At the HSE level, the Ga2 La3 Rh4(010) surface (C2/m, monoclinic) (4.2 Å film) (remark: doubtful: it includes the strain energy of another functional's geometry) shows a surface energy of 1.11 J/m2.
According to r²SCAN+D3(BJ), a sheet of At (Cmce) (1 layer) has an electron affinity (EA) of 5.02 eV.
At the GGA-PBEsol level, the Cu2 Ir3(10-11) surface (R-3m, rhombohedral) (9.2 Å film) shows a surface energy of 2.77 J/m2.
At the MS0 level, Zr substituting for Nb (site 3 of 4) in Ta2Nb4As3P3 (P1) (1 in 16) shows a density of states within about 0.4 eV of the Fermi energy of 0.294 states/eV per atom.